Simulation summary

At the r2SCAN+rVV10 level, Ru_1 on Ag(110) (remark: this method missed its lab check on barriers; the adatom is metastable, as it's lower once it enters or rearranges the surface) shows an adatom migration barrier for hopping in the most favourable direction of 0.444 eV, an adatom migration barrier for hopping in the second most favorable direction of 1.634 eV and an adatom–substrate atom exchange barrier of 0.334 eV.

According to r2SCAN on r2SCAN+rVV10 geometries, a surface Al atom (bonded to 6 Ru and 3 Al, and to C and S of the adsorbate; 0.2 Å below the adsorbate-free surface's top heavy atom) beside reacted thiophene (rearranged) on bare (110) face of RuAl (surface coverage 1.00 nm⁻²) (remark: other products may be lower) has an atoms-in-molecules (AIM) charge on Al in the ground state of 2.10 e and a Bader atomic charge q(Al) in the core-hole final state, hole charge counted of 0.94 e.

According to LAK ΔSCF on r2SCAN geometries, the O atom (of those within 4 Å) whose 1s level changes most at interstitial H (charge -1) in amorphous GaZnO_x (Ga/Zn = 2/1) (remark: not checked against measurements; a learned potential made the glass; without the cell's charged background, about 0.2 eV higher per unit of positive charge; most sites include a lasting rearrangement of the glass; most sites probably have a lower form) has a mean shift in O 1s core-electron binding energy (ΔCEBE) across 6 sites, measured from the oxygen average in the defect-free film of -0.28 eV, a lowest O 1s core-level shift among 6 sites, relative to the mean O 1s binding energy of the defect-free film of -1.10 eV and a ΔBE(O 1s) relative to the O mean in the defect-free film (max of 6 sites) of 0.33 eV.

At the HSE06 on r2SCAN geometries level, an H atom (of a hydroxyl; nearest O at 0.995 and 1.81 Å; its O has Ga at 1.93 Å (which has 4 O), Zn at 2.06 Å (4 O), Zn at 2.23 Å (5 O)) at an O vacancy holding two H (charge +2; as one H on metal and a hydroxyl; the missing O was bonded to 1 In, 1 Ga and 2 Zn; nearest metals In at 2.0 Å, Zn at 2.2 Å, Zn at 2.4 Å, Ga at 2.6 Å and Zn at 3.5 Å) in a-InGaZnO (In:Ga:Zn = 1:1:2) (remark: such values missed their lab check, which had only other elements; a learned potential made the glass; includes a lasting rearrangement of the glass) shows a C_Q(²H) of 0.209 MHz and an EFG asymmetry parameter η of 0.04.